1. the aqueous cleavage of the Ge-O bond of GeH(SiH3)2-OH (a cluster model of SiGe) by H3PO4, 3 further explicit waters, etchant at 1 mol/L, associative path: ωB97M-V/SMD//B3LYP-D4 (remark: this method missed its lab check) ΔG‡(25 °C, largest rise from reactants or any earlier minimum) 40.9 kJ mol⁻¹, log₁₀(k_TST/s⁻¹) per bond (25 °C, [etchant] = 1 M) 5.6, per-bond log_10(k_TST/L mol⁻¹ s⁻¹) at 25 °C in the dilute limit 5.6
2. cluster of 5 Mn atoms on α-cristobalite SiO₂(101) with 4.9 surface F per nm², most stable structure that is 3D or stands on the surface: r²SCAN+rVV10 shortest intracluster Mn–Mn distance 2.55 Å, d_min(F_surf) 2.05 Å, net Bader charge of the cluster 1.22 e, cluster net spin magnetic moment from Hirshfeld analysis 5.2 Bohr magnetons, adhesion energy of the cluster to the support, without cluster relaxation energy (positive = attractive) 1.40 eV
3. surface-hydroxylated anatase TiO₂(001) (4.7 OH_t/nm²), O atom (in C2H4O; bonded to C, and to Ti of the surface) of reacted MeCHO (turned into C2H5O2 (with OH from the slab, on Ti)), θ = 0.78 nm⁻²: PBEsol ΔSCF on r²SCAN+rVV10 geometries (remark: the real surface's full reconstruction is left out; other products may be lower) BE(O 1s) relative to E_vac of the surface prior to adsorption (single-line experimental calibration) 536.58 eV, ΔBE(O 1s) vs. the substrate peak 0.90 eV
4. bare, unpassivated (001) surface of the monoclinic polymorph of HfO₂, surface Hf atom (bonded to 5 O, and to As of the adsorbate; 0.9 Å below the adsorbate-free surface's top heavy atom) beside intact adsorbed AsH3, θ = 0.95 nm⁻²: PBEsol ΔSCF on r²SCAN+rVV10 geometries (remark: its lab check passed, but had no case like this; the surface is metastable, as it has a lower form; its calibration, in a metal, may not carry over; less sure for a transition metal in a compound) BE(Hf 4f7/2) relative to E_vac of the surface prior to adsorption (single-line experimental calibration) 21.73 eV
5. 4H-SiC (P6₃mc, No. 186), pair made of Be on the Si site and Mg on the Si site, lowest formation energy configuration for each q: HSE06 hybrid DFT (remark: the spin is unsure; it may have changed its form; not checked against measurements) (0/-1) charge transition level above the VBM at -2% biaxial strain in the (001) plane 0.540 eV
6. polar orthorhombic (Pca21) Hf0.5Zr0.5O2 with Er on 6.25% of the cation sites and compensating vacancies on 1.56% of the O sites, (001) film at -2% biaxial strain, one quasi-random Hf15Zr15Er2O63 cell, uniform polarization reversal with the polar and spacer layers swapping roles: HSE06 on r²SCAN+rVV10 geometries (remark: not checked against measurements) polarization switching barrier 48.6 meV per formula unit
7. Al₃Ni₂ (P-3m1, No. 164), P trapped at a vacancy of Al, lowest-energy Al site, P coordinated by 5 Ni and 6 Al, vacancy formation energy included, P referenced to P2 gas and Al to the pure element: r2SCAN meta-GGA (remark: not checked against measurements) heat of solution without zero-point correction -0.48 eV, E_sol (with ZPE) -0.46 eV
8. CN adsorbed on Ir(211) precovered with 3.7 CHC per nm², 1.09 nm² cell: r²SCAN+rVV10//rev-vdW-DF2 (remark: the same calculation in rev-vdW-DF2 missed its lab check on clean surfaces; the search may have missed a lower arrangement of the layer) ΔE_f (vs. CH₄(g), NH₃(g), H₂(g)) 2.22 eV, change in adsorption energy relative to the clean surface (positive = weaker binding) 0.52 eV
9. N vacancy near the interface of Si₃N₄ deposited on the polar faces of Al₀.₂₅Ga₀.₇₅N, 5.0 Å into a-Si₃N₄ from interface 1, where Si₃N₄ meets the metal-polar (0001) face of Al₀.₂₅Ga₀.₇₅N, site with 3 bonds to Si: HSE06 hybrid DFT (remark: one site in one model; includes a wider rearrangement of the stack; this method missed its lab check) 0/-1 trap level above the valence band edge of amorphous Si₃N₄ 2.67 eV, E_C − E_t (0/-1, a-Si₃N₄) 1.77 eV
10. β-Si3N4(0001) with 6.0 F and 6.0 NH per nm², etch step (*N)SiF3 + HCl(g) → *NH + SiClF3(g) (HCl breaking the last Si-N back bond; once the site has reacted with 2 HF), 1.50 nm² cell: transition-state theory on RPBE//r²SCAN+rVV10 (remark: r2SCAN+rVV10 missed its lab check on barriers) log₁₀[r(1 Torr, 25 °C)/s⁻¹] for reaction from the gas phase (r per free site) -22.1, log₁₀[r(1 Torr, 250 °C)/s⁻¹] for reaction from the gas phase (r per free site) -11.6, log₁₀[r(1 Torr, 600 °C)/s⁻¹] for reaction from the gas phase (r per free site) -6.0
11. gaseous As(NMe2), name: (dimethylamido)arsenic: binary-encounter-Bethe (BEB) theory on G0W0 levels//ωB97X-D3(BJ) (remark: not checked against measurements; a ground state's spin is unsure) Maxwellian EII rate coefficient at kT_e = 2 eV 8.7e-16 m³/s, Maxwellian EII rate coefficient at kT_e = 3 eV 4.9e-15 m³/s, Maxwellian EII rate coefficient at kT_e = 5 eV 2.4e-14 m³/s, Maxwellian EII rate coefficient at kT_e = 10 eV 1e-13 m³/s
12. reaction Al(CH3)(Cp)* → Al(CH3)* + (Cp)* on Al/Ru-terminated RuAl(110): harmonic transition-state theory on optB88-vdW//rev-vdW-DF2 (remark: the same calculation in rev-vdW-DF2 missed its lab check on barriers; an adsorbate's ring lies on the surface, and has nearly left its metal) log10(k_1/s⁻¹), forward step, T = 200 °C 12.0, log10(k_1/s⁻¹), forward step, T = 300 °C 12.2, log10(k_1/s⁻¹), forward step, T = 400 °C 12.3
13. amorphous mixed oxide of indium, gallium and zinc in the atomic proportions 3:2:1, Ga atom (bonded to 5 O at 1.85 to 2.04 Å), sample 3, generated by quenching, no defect introduced: LAK on r²SCAN geometries (remark: such values missed their lab check; a learned potential made the glass) C_Q(⁷¹Ga) 10.1 MHz
14. beta-Ga2O3 (C2/m), S on O's site, on the O site with 3 Ga neighbours at a mean 1.91 Å, net spin 0 μB at charge +2 and 1 μB at charge +1: HISS (remark: one charge is never the lowest (negative U)) configuration coordinate displacement ΔQ for the +2/+1 transition 5.92 amu^½ Å, largest atom displacement on changing charge state, +2/+1 0.83 Å
15. perovskite BaTiO3 with 2 Y for Ba and 2 Al for Ti in 8 formula units, one quasi-random cell, stress-free, space group Cm: r²SCAN+rVV10 (remark: not checked against measurements) average bond length at the Y sites 2.477 Å, shortest nearest-neighbour bond length at Y sites 2.322 Å, effective co-ordination number of yttrium 7.6, Δr_max(Y) from the ideal site 0.47 Å, average bond length at the Ba sites 2.806 Å, shortest nearest-neighbour bond length at Ba sites 2.729 Å
16. rhenium diffusion in bulk face-centered cubic rhodium: DFT (PBEsol) (remark: the same calculation in r2SCAN missed its lab check) relative energy of substitutional Re, referenced to the most stable Re state there 0.00 eV